First-principles data

1. Lu2SnSe (R-3m), on the lattice of La2SnSe: DFT (PBEsol) ⟨dNN⟩ 3.113 Å, mean distance d_avg of the 6 nearest atoms from the Lu site 3.133 Å
2. WTaC₂ (P3̄m1), in the unit cell of TiTaC₂: r2SCAN meta-GGA ⟨dNN⟩ 2.192 Å, mean distance d_avg of the 6 nearest atoms from the W site 2.184 Å
3. Cu₃Ni (Pmm2), in the unit cell of Cu₃Al: r2SCAN meta-GGA ⟨dNN⟩ 2.527 Å, mean distance d_avg of the 12 nearest atoms from the Ni site 2.583 Å
4. InAlO₃ (R3̄), in the unit cell of GaAlO₃: r2SCAN meta-GGA ⟨dNN⟩ 1.841 Å, mean distance d_avg of the 6 nearest atoms from the In site 2.097 Å
5. CaNiSn (P4/nmm), in the unit cell of CaNiGe: r2SCAN meta-GGA ⟨dNN⟩ 2.652 Å, mean distance d_avg of the 4 nearest atoms from the Sn site 2.494 Å
6. TiNbCu₃Al (Amm2), in the unit cell of TiNbRu₃Al: r2SCAN meta-GGA ⟨dNN⟩ 2.584 Å, d_avg (Cu site to first-shell neighbours) 2.822 Å
7. GeHgS₂ (P3̄m1), in the unit cell of SnHgS₂: r2SCAN meta-GGA ⟨dNN⟩ 2.783 Å, mean distance d_avg of the 6 nearest atoms from the Ge site 2.492 Å
8. ZrTiSnSe₆ (P3m1), uniaxial ε_[0001] = +1.5%, ε⊥ = 0: HSE06+D3 ⟨dNN⟩ 2.643 Å, shortest bond length from Se to its first coordination sphere 2.583 Å, longest center-to-vertex distance in the Se coordination polyhedron 2.674 Å
9. AuIn₂ (P4/mmm), in the unit cell of PdIn₂: r2SCAN meta-GGA ⟨dNN⟩ 2.784 Å, mean distance d_avg of the 12 nearest atoms from the Au site 2.971 Å
10. ZrMg₂Ga (I4/mmm), in the unit cell of ZrIn₂Ga: r2SCAN meta-GGA ⟨dNN⟩ 2.904 Å, mean distance d_avg of the 12 nearest atoms from the Mg site 3.097 Å
11. rutile-type ruthenium dioxide, sheared by +1.8% between the [110] and [001] axes: r2SCAN meta-GGA ⟨dNN⟩ 1.935 Å, shortest bond length from O to its first coordination sphere 1.935 Å, longest center-to-vertex distance in the O coordination polyhedron 1.991 Å
12. TiTaCo₂Si₂ (Amm2), -3.6% (010) biaxial strain, out-of-plane dimension fixed: r2SCAN meta-GGA ⟨dNN⟩ 2.400 Å, shortest bond length from Co to its first coordination sphere 2.365 Å, longest center-to-vertex distance in the Co coordination polyhedron 2.815 Å
13. BaScGaTe4 (P-42m), on the lattice of BaAlGaTe4: r2SCAN meta-GGA ⟨dNN⟩ 2.792 Å, mean distance d_avg of the 4 nearest atoms from the Sc site 2.777 Å
14. WSn (P6/mmm), in the unit cell of VSn: r2SCAN meta-GGA ⟨dNN⟩ 2.743 Å, mean distance d_avg of the 10 nearest atoms from the W site 2.748 Å
15. BaCuGe3 (I4mm), on the lattice of BaAuGe3: r2SCAN meta-GGA ⟨dNN⟩ 2.775 Å, mean distance d_avg of the 5 nearest atoms from the Cu site 2.592 Å
16. rhombohedral nickel carbide, uniaxial ε_[112̄0] = +2%, ε⊥ = 0: r2SCAN meta-GGA ⟨dNN⟩ 1.872 Å, shortest bond length from Ni to its first coordination sphere 1.869 Å, longest center-to-vertex distance in the Ni coordination polyhedron 1.881 Å